V3Mo5 [Im-3m], neutral Mo vacancy (next to 2 Mo and 6 V), 32-atom cell by hybrid DFT (HSE06) => electronic density of states near the Fermi level (within about 0.4 eV) 0.613 states/eV per atom
H4IN [P4/nmm], free-standing 2D crystal, number of layers: 1 by r²SCAN+D3(BJ) => harmonic mean of the directional hole effective masses 6.264 m_0